First-principles data

Within DFT (PBEsol), the (110) Ni₄CuSn surface [C2/m, #12] (13.0 Å slab) is found to have a work function Φ of 4.72 eV. Within BEEF-vdW, the (110) Ca₃CuN₂O surface [P4/mmm, #123] (7.4 Å slab) is found to have a near-Fermi-level density of states (DOS, window half-width ≈ 0.2 eV) of 0.629 states/eV per atom. the (101) Sr₂Pd surface [I4/mcm, #140] (12.7 Å slab) was studied in HSE12s, where its near-Fermi-level density of states (DOS, window half-width ≈ 0.2 eV) equals 0.533 states/eV per atom. Sb4As2SeS2 [C2/m] was studied in SevenNet-l3i5 (machine-learned potential) (remark: doubtful: it relaxed to a cell whose proportions differ from the given one's by over 8%), where its VRH shear modulus G equals 10.00 GPa, its isotropic Young's modulus in the Voigt–Reuss–Hill (VRH) scheme equals 25.54 GPa, its highest Γ-point phonon frequency of the simulation cell equals 235.7 cm-1, its ΔE_mix vs. C2/m Sb₄As₂Se₃ and C2/m Sb₄As₂S₃ equals 0.798 meV/atom, its ν_VRH equals 0.277 and its polycrystalline longitudinal sound velocity equals 2.587 km s⁻¹. Within MACE-MPA-0 (machine-learned potential), the (101̄0) Sr₂Zn₆Ga₃ surface [P6̄2m, #189] (13.3 Å slab) is found to have a surface energy per unit area of 0.63 J/m^2. Within SevenNet-l3i5 (machine-learned potential), a neutral Cu vacancy (site 3 of 6) in Cu11Ga3 [Pm] (28-atom cell, Ga-rich) is found to have an E_f of 0.58 eV. Within SG4, the (110) MgRu₂Al₃ surface [P4/mmm, #123] (8.7 Å slab) is found to have a work function Φ of 4.37 eV. Within PBEsol+DMFT, Mn₂FePdNi₂ [P4mm, #99] is found to have a largest persistent d-electron local moment in the paramagnet of 3.760 Bohr magnetons and a largest instantaneous d-shell moment m_inst of 3.872 Bohr magnetons. A neutral vacant Mn site (Va_Mn) in Mg₃MnO₄ [Cmmm, #65] (relative to the pure elements, supercell of 32 atoms) was studied in DFT (PBEsol), where its E_f equals 0.25 eV. Within mBEEF, the (110) ZrPtPdIn surface [F4̄3m, #216] (4.6 Å slab) is found to have a calculated E_gap of 0.00 eV. A neutral vacant Pd site (Va_Pd) (7-fold site) in Pd₂Te₃ [P3̄m1, #164] (30-atom supercell, Te-rich conditions) was studied in DFT (PBEsol), where its E_f equals 0.23 eV. Within r2SCAN meta-GGA, SrAuP [P6̄m2, #187] is found to have an E_form of -1.05 eV atom⁻¹.